We ran r²SCAN + T-matrix and Boltzmann transport on substitutional tellurium on the carbon site (Te(C)) in 3C-silicon carbide [F-43m, no. 216] (+2 charge state, 1 × 10²⁰ defects per cm³, excluding phonon scattering by free carriers) (remark: this method missed its lab check on dopants that give free carriers; the defect's scattering is probably a little low; may not be converged in the phonon mesh) and found that its lattice thermal conductivity at 300 K (free paths limited by boundaries to 20 nm) is 28.2 W/(m K), its lattice thermal conductivity at 300 K (free paths limited by boundaries to 100 nm) is 58.4 W/(m K) and its lattice thermal conductivity at 300 K (free paths limited by boundaries to 1000 nm) is 89.6 W/(m K).
When one impact of a neutral 25 eV Ar atom on bare monoclinic HfO2(-111) slab (θ = 0° from the surface normal, impact parameter b = 0.80 Å (O, depth 1.2 Å) and 1.59 Å (Hf, depth 1.2 Å), T_slab = 0 K, depth = 0 at the topmost host atom, negative above) is calculated with r²SCAN molecular dynamics (remark: one trajectory, not a mean), the kinetic energy of the projectile (at 1.2 fs) is 25.03 eV, the kinetic energy of the projectile (at 7.1 fs) is 25.05 eV, the kinetic energy of the projectile (at 13 fs) is 24.89 eV, the kinetic energy of the projectile (at 19 fs) is 23.60 eV, the kinetic energy of the projectile (at 25.3 fs) is 17.29 eV and the kinetic energy of the projectile (at 33.5 fs) is 4.77 eV.
We ran ωB97M(2)//PBE0-D3(BJ) on the gas-phase reaction SnMe3(NMe2) → SnMe3 + NMe2 (remark: not checked against measurements) and found that its bond dissociation enthalpy at 298 K is 274.0 kJ/mol.
When a surface Ti atom (bonded to 5 N, and to C of the adsorbate; 0.1 Å below the adsorbate-free surface's top heavy atom; one of 2 alike) beside the adsorbed product of the step RuCp2 → Ru(C5H5)* + C5H5* on TiN(100) (clean surface) (θ = 0.86 nm⁻²) is calculated with RPBE ΔSCF on r²SCAN+rVV10 geometries (remark: its lab check passed, but had no case like this; its calibration, in a metal, may not carry over; the product may have lower forms), the core-level Ti 2p3/2 binding energy (from the Fermi level, calibrated to one measured line) is 454.91 eV.
When H interstitial at the Σ5 (210)[001] symmetric tilt grain boundary in CsCl-type NiAl (areal solute density 1/0.73 nm⁻²) is calculated with r2SCAN (remark: not checked against measurements; the host has moments that may be an artifact), the Rice-Wang change in the work of separation per solute atom (negative if embrittling) (solute at its most stable site on either fracture surface) is -0.76 eV, the change in the work of separation per area (solute at its most stable site on either fracture surface) is -0.17 J/m² and the free-surface segregation energy from an interstitial site in bulk NiAl (negative if bound) (solute at its most stable site on either fracture surface) is -1.46 eV.
We ran r²SCAN+rVV10 on NH3 adsorbed on the clean Ru(0001) surface (associative (non-dissociative) adsorption at 0.99 nm⁻²) and found that its net Bader charge on the adsorbate is 0.13 e and its work function change on adsorption is -0.85 eV.
When Ru on Al's site paired with one Al vacancy in RuAl [Pm-3m] is calculated with r²SCAN + transition-state theory with r²SCAN vibrations (remark: this method missed its lab check on diffusion in compounds; its lowest form is Ru vacancy plus 2 × Ru on Al's site; uses lower magnetic states in which it wasn't relaxed), the log10 of the defect's own diffusion coefficient in cm²/s at 300 °C is -26.5.
When a regular Si-O bond near the interface of SiO2 on Si0.75Ge0.25(001) strained to Si (0.8 Å into the amorphous SiO2 from interface 1, total charge 0, reaction: Si-O + H2 → Si-H + H-O) is calculated with r²SCAN+rVV10 (remark: one path at one site in one model; not checked against measurements), the energy of the initial state relative to the neutral site alone and H2 in the gas is -0.12 eV, the energy of the transition state relative to the neutral site alone and H2 in the gas is 2.95 eV and the energy of the final state relative to the neutral site alone and H2 in the gas is 2.26 eV.
We ran ωB97M-V//ωB97X-D3(BJ) on F atom loss from gaseous TeF6 to form TeF5 (remark: not checked against measurements) and found that its bond dissociation energy at 0 K is 4.17 eV.
We ran PBE0-D3(BJ)//ωB97X-D3(BJ) on the gas-phase conversion of AlCl3 to Al(SiH3)Cl2 via silylation by SiH4 with release of HCl (remark: not checked against measurements) and found that its activation enthalpy at 298 K (from separated reactants, singlet path) is 130.9 kJ/mol.
We ran r²SCAN+rVV10 on the reaction CH3* + H* → CH4(g) (recombinative desorption) at two bonded surface atoms (Si-CH3 and Ge-H) on otherwise H-covered Si(110) (1.25 nm² cell) and found that its C-H distance at the transition state (a bond that the reaction forms) is 1.46 Å, its Si-C distance at the transition state (a bond that the reaction breaks) is 2.10 Å, its Ge-H distance at the transition state (a bond that the reaction breaks) is 1.95 Å and its lower bound on the transition state's imaginary frequency is 1186 cm-1.
We ran r²SCAN+rVV10 on tetragonal P42/nmc ZrO2 with Sb substituting 12.5% of the cation sites and charge-compensating vacancies on 3.12% of the O sites (fully relaxed Zr28Sb4O62 supercell, one special quasi-random structure) (remark: not checked against measurements; the tetragonal cell is distorted, and is tetragonal only on average) and found that its calculated band gap (counting any defect levels) is 3.01 eV.
When outward diffusive transport of B at the mixed Ni–Si termination of NiSi(111) (axes b < a < c, 1.3 B atoms/nm², from its most stable site 2.15 to 4.3 Å deep to that up to 2.15 Å deep) is calculated with rev-vdW-DF2 (remark: not checked against measurements; rough, as the saddle is mainly a motion of other atoms; the saddle leads to a state with a displaced host atom), the zero-point correction to the barrier is -0.02 eV and the rate prefactor (300 °C) is 7.6e+12 s⁻¹.
We ran ωB97M-V//ωB97X-D3(BJ) on gas-phase negative ion formation via e⁻ + VOBr → VBr + O⁻ (remark: not checked against measurements; unsure, as CCSD(T) disagrees) and found that its thermochemical threshold energy at 0 K is 4.82 eV.
We ran r²SCAN-D4/SMD//B3LYP-D4 on Si-Si scission by OH⁻(aq) (Si model cluster: SiH2(OH)-Si(OH)3) (3 additional explicit H₂O, etchant at 1 mol L⁻¹, associative reaction path) (remark: this method missed its lab check) and found that its Gibbs energy of the reactant complex relative to the separated reactants (25 °C) is -27.5 kJ/mol, its Gibbs energy of the first transition state relative to the separated reactants (Si-O forms and 2 H transfers, 25 °C) is 2.5 kJ/mol, its Gibbs energy of the first intermediate relative to the separated reactants (adduct, 25 °C) is 0.4 kJ/mol, its Gibbs energy of the second transition state relative to the separated reactants (Si-Si breaks, 25 °C) is 41.9 kJ/mol, its Gibbs energy of the second intermediate relative to the separated reactants (with the bond broken and a new group on the center, 25 °C) is 5.0 kJ/mol and its Gibbs energy of the third transition state relative to the separated reactants (H transfer, 25 °C) is 0.4 kJ/mol.
We ran LDA on Gd–Ga co-doped polar o-phase Hf0.5Zr0.5O2 (Pca2_1) with Gd on 3.12% and Ga on 3.12% of cation sites, compensated by vacancies on 1.56% of O sites (fully relaxed Hf15Zr15GdGaO63 supercell, one special quasi-random structure) (remark: not checked against measurements) and found that its Hill bulk modulus is 226 GPa and its Hill shear modulus is 100 GPa.
We ran r²SCAN-D4/SMD//B3LYP-D4 on the SiF3-OB(OH)2 + HF2⁻ reaction in water (Si–O cleavage, borosilicate glass cluster model) (3 additional explicit H₂O, etchant at 1 mol L⁻¹, associative reaction path) (remark: this method missed its lab check) and found that its Gibbs energy of the reactant complex relative to the separated reactants (25 °C) is 8.4 kJ/mol, its Gibbs energy of the first intermediate relative to the separated reactants (adduct, 25 °C) is -36.3 kJ/mol, its Gibbs energy of the second transition state relative to the separated reactants (Si-O forms and H transfer, 25 °C) is -14.0 kJ/mol, its Gibbs energy of the second intermediate relative to the separated reactants (adduct, 25 °C) is -33.3 kJ/mol, its Gibbs energy of the third transition state relative to the separated reactants (2 H transfers, 25 °C) is -33.3 kJ/mol and its Gibbs energy of the third intermediate relative to the separated reactants (adduct, 25 °C) is -29.9 kJ/mol.
When NH2 adsorbed on Si-terminated tetragonal MoSi2(112) precovered with 16.9 Si per nm² (1.24 nm² cell) is calculated with rev-vdW-DF2 (remark: the surface itself rearranges; the layer rearranges into a lower form than its reference; the layer has a lower arrangement that the search missed), the net Bader charge on the adsorbate is -0.75 e, the work function change on adsorption is -0.58 eV and the highest harmonic wavenumber of the adsorbate is 3542 cm-1.
We ran PBEsol on one tungsten atom adsorbed on a graphene sheet (remark: the same calculation in r2SCAN+rVV10 missed its lab check on barriers; assumes that the spin changes freely along the path; functionals disagree on its spin) and found that its hopping diffusion barrier in the easiest direction is 0.277 eV.
We ran r²SCAN+rVV10 on AlN(10-10), with one F on each top Al and one H on each top N, after adsorbing 4.3 HF per nm² (0.93 nm² cell) (remark: a rebuilt layer, which a real surface needn't reach) and found that its mean Bader charge (added H bonded to 1 N) is 0.42 e and its mean H-N bond length (added H bonded to 1 N) is 1.022 Å.
We ran HSE06 on r²SCAN geometries on diamond-structure Ge (Fd-3m) in which Te replaces 1.56% of the atoms (N_Te = 6.8×10²⁰ cm⁻³) (neutral dopants in a periodic supercell, undoped r2SCAN lattice parameters, without SOC, CBM taken at L) (remark: this method missed its lab check) and found that its rise of the absorption edge (undoped host with as many electrons in rigid bands) is 0.596 eV, its optical effective mass (undoped host with as many electrons in rigid bands) is 0.203 m_e and its unscreened plasma energy (undoped host with as many electrons in rigid bands) is 3.05 eV.
When the reaction [C2H3O2]* + AlMe3 → Me* + [C2H3O2]AlMe2* (AlMe3 = trimethylaluminium) at a full inhibitor layer of acetic acid (bound by AcOH + OH* → C2H3O2* + H2O; 5.4 per nm²), less one molecule per cell, on amorphous Al2O3 with 7.2 OH/nm² (lateral cell area: 1.11 nm²) is calculated with rev-vdW-DF2//r²SCAN+rVV10 (remark: not checked against measurements; one patch of a glass that a learned potential made; the reference layer relaxed to a lower form; the slab has a lower form), the transition-state energy (relative to the separated reactants) is 0.55 eV and the activation barrier (from the adsorbed state) is 1.80 eV.
We ran r²SCAN+rVV10 on the band of the N-H stretch of hydrogen-bonded NH2 bonded to two Si (the lower in wavenumber of 2 such; one mode per cell) at the reacting site before the step N-MoF5* + N2H4 → N-MoF4(NHNH2)* + HF (earlier: MoF6 binds at N-H and loses F as HF; one surface proton had also moved) on β-Si3N4(0001) with 6.0 NH2 and 6.0 NH per nm² (1.5 nm² cell) (remark: such values missed their lab check in r2SCAN+rVV10; rough for a hydrogen-bonded group) and found that its anharmonic wavenumber (Morse estimate) is 2693 cm-1.
We ran r2SCAN on Be-doped GaN (P63mc, 2.78% of Ga sites substituted, 1.2×10²¹ cm⁻³) (periodically repeated neutral dopants, lattice constants fixed at the undoped r2SCAN values, no SOC) (remark: the same calculation in HSE06 missed its lab check) and found that its optical effective mass along c (undoped host with as many holes in rigid bands) is 1.46 m_e and its optical effective mass perpendicular to c (undoped host with as many holes in rigid bands) is 1.44 m_e.